Calculated properties

compound	symmetry	theory	result
Rb2Te3	Immm	r2SCAN+rVV10 shifted to the HSE06 gap	refractive index at 589 nm (along a) 7.71; refractive index at 589 nm (along b) 4.90; refractive index at 589 nm (along c) 2.11
Rb3Ba2PaS6	C2/m	r2SCAN+rVV10 shifted to the HSE06 gap	refractive index at 589 nm (perpendicular to the ab plane) 2.08; refractive index at 589 nm (along b) 2.15; refractive index at 589 nm (along a) 2.16
In2V2O7	Cm	r2SCAN+U shifted to the HSE06 gap	refractive index at 589 nm (at 29° from c) 2.10; refractive index at 589 nm (along b) 2.11; refractive index at 589 nm (at 19° from a) 3.49
Ce2AcUS8	Pmmm	r2SCAN shifted to the HSE06 gap	refractive index at 589 nm (along a) 4.18; refractive index at 589 nm (along b) 4.12; refractive index at 589 nm (along c) 4.35
C12H16N6O2	C2/c	r2SCAN+rVV10 shifted to the HSE06 gap	refractive index at 589 nm (along b) 1.53; refractive index at 589 nm (at 30° from c) 1.79; refractive index at 589 nm (at 11° from a) 2.05
CsTlI2	P4/mmm	r2SCAN shifted to the HSE06 gap with spin–orbit coupling	refractive index at 589 nm (across c) 2.31; refractive index at 589 nm (along c) 2.29
K2TlZn2F7	I4/mmm	r2SCAN shifted to the HSE06 gap	refractive index at 589 nm (across c) 1.63; refractive index at 589 nm (along c) 1.62
Ba3CoSb2O9	P-3m1	r2SCAN+U shifted to the HSE06 gap	refractive index at 589 nm (across c) 2.15; refractive index at 589 nm (along c) 2.17
Li4GeO4	Cmcm	r2SCAN shifted to the HSE06 gap	refractive index at 589 nm (along a) 1.69; refractive index at 589 nm (along b) 1.65; refractive index at 589 nm (along c) 1.67
C6H6F4N2O3	P21	r2SCAN+rVV10 shifted to the HSE06 gap	refractive index at 589 nm (at 20° from c) 1.44; refractive index at 589 nm (along b) 1.72; refractive index at 589 nm (at 32° from a) 1.73
K3As	P63/mmc	r2SCAN+rVV10 shifted to the HSE06 gap	refractive index at 589 nm (across c) 3.21; refractive index at 589 nm (along c) 3.30
AuSeO4	P-1	r2SCAN+rVV10 shifted to the HSE06 gap	refractive index at 589 nm (at 39° from a) 0.92; refractive index at 589 nm (at 48° from b) 1.94; refractive index at 589 nm (at 44° from c) 2.20